[r²SCAN+rVV10] vacuum-separated Hf₀.₅Zr₀.₅O₂ (112) slab containing 8 cation planes and constructed from the tetragonal structure (space group P42/nmc), indexed on a 3.6 × 3.6 × 5.2 Å cell, Hf and Zr in alternate planes, with 5 H2O taken up on each face per 37 Å² cell (remark: not checked against measurements; it may have no barrier to the lower form; some molecules are loosely bound and turn easily; sensitive to the arrangement of H; only metastable): average bond length d_avg in cation layer 7 counted from the side where the vacuum level is higher = 2.121 Å, average bond length d_avg in cation layer 8 counted from the side where the vacuum level is higher = 2.132 Å
[r²SCAN+rVV10] vacuum-separated HfO₂ (112) slab containing 8 cation planes and constructed from the tetragonal structure (space group P42/nmc), indexed on a 3.6 × 3.6 × 5.2 Å cell, with 1 NH3 taken up on each face per 36 Å² cell (remark: not checked against measurements; it may have no barrier to the lower form; sensitive to the arrangement of H; only metastable): average bond length d_avg in cation layer 7 counted from the side where the vacuum level is higher = 2.104 Å, average bond length d_avg in cation layer 8 counted from the side where the vacuum level is higher = 2.085 Å